Computed values

Crystal; Symmetry; System; Functional; Remark; Result
α-Al2O3; R-3c; C on Al's site next to Ca on Al's site, charge -1, spin 1/2, about C1 symmetry, nucleus: O with 1 C at 1.35 Å and 2 Al at 1.89 to 2.08 Å, 1.35 Å from the atom with the most spin; r2SCAN on HSE06 geometries; in a test radical the isotropic part was over 25% off the all-electron value; "¹⁷O hyperfine coupling (Axx + Ayy + Azz)/3 -46.2 MHz; axial component of the ¹⁷O hyperfine tensor, (A∥ − A_iso)/2 -12.9 MHz"
m-hafnium dioxide; -; (Ta_Hf–Y_Hf) defect complex, charge -1, spin 1/2, about C1 symmetry, nucleus: O with 1 Hf at 2.00 Å, 1 Ta at 2.02 Å and 1 Y at 2.28 Å, 2.02 Å from the atom with the most spin; DD-PBE0 on HSE06 geometries; -; "¹⁷O hyperfine coupling (Axx + Ayy + Azz)/3 4.54 MHz; axial component of the ¹⁷O hyperfine tensor, (A∥ − A_iso)/2 -3.71 MHz; eQV_zz/h at the ¹⁷O nucleus -1.92 MHz; spin density integrated over the atom's Voronoi cell 0.039 electrons"
m-zirconium oxide; -; (Al_Zr–C_O) defect complex, charge 0, spin 1/2, on the O site with 3 Zr at a mean 2.09 Å, about C1 symmetry, nucleus: O with 1 C at 1.45 Å and 3 Zr at 2.15 to 2.29 Å, 1.45 Å from the atom with the most spin; DD-PBE0 on HSE06 geometries; this charge is never the stable one; "¹⁷O hyperfine coupling (Axx + Ayy + Azz)/3 -7.88 MHz; axial component of the ¹⁷O hyperfine tensor, (A∥ − A_iso)/2 -13.4 MHz; eQV_zz/h at the ¹⁷O nucleus -6.25 MHz; spin density integrated over the atom's Voronoi cell 0.085 electrons"